DFT results

Q: What does r2SCAN+rVV10 give for ordered Rb0.5K0.5InCl4 (I-4)?
A: The mean electron effective mass is 0.63 m_e.

Q: What does r2SCAN+rVV10 give for C6H8O3 (P21/c)?
A: The mean electron effective mass is 4.60 m_e.

Q: What does r2SCAN+rVV10 give for (C8H14N2)Cl2 (P-1)?
A: The mean electron effective mass is 2.80 m_e.

Q: What does r2SCAN+rVV10 give for C18H16O4 (P-1)?
A: The mean electron effective mass is 5.90 m_e.

Q: What does r2SCAN+rVV10 give for BeInCl3 (beryllium indium chloride) (C2/m)?
A: The mean electron effective mass is 0.53 m_e.

Task: estimate the r2SCAN+rVV10 result for Cs3Ta2AsS11 (P21/c).
Answer: mean electron effective mass 4.50 m_e

Task: estimate the r2SCAN result for Be2GeCl6 (C2/c).
Answer: mean electron effective mass 1.40 m_e

Task: estimate the r2SCAN result for Rb3Pm2DyO6 (rubidium promethium dysprosium oxide) (C2/m).
Answer: mean electron effective mass 0.61 m_e

Task: estimate the r2SCAN+rVV10 result for KPaTe2Cl (P21/m).
Answer: mean electron effective mass 16.00 m_e

Q: What does r2SCAN+U give for MnWO3Cl2 (Cmcm)?
A: The mean electron effective mass is 1.60 m_e.

Task: estimate the r2SCAN result for Pb2HgNpO6 (lead mercury neptunium oxide) (R3).
Answer: mean electron effective mass 1.40 m_e

Task: estimate the r2SCAN+U result for Li12Mn2O9 (lithium manganese oxide) (P1).
Answer: mean electron effective mass 11.00 m_e

Q: What does r2SCAN+rVV10 give for C13H21NO4S (C2)?
A: The mean electron effective mass is 1.80 m_e.

Q: What does r2SCAN+rVV10 give for Rb2LiRuCl6 (rubidium lithium ruthenium chloride) (P-3m1)?
A: The mean electron effective mass is 8.00 m_e.

Q: What does r2SCAN+rVV10 give for C12H12Cu2N8 (P21/c)?
A: The mean electron effective mass is 32.00 m_e.

Q: What does r2SCAN+rVV10 give for CeYBr5 (cerium yttrium bromide) (P21/m)?
A: The mean electron effective mass is 11.00 m_e.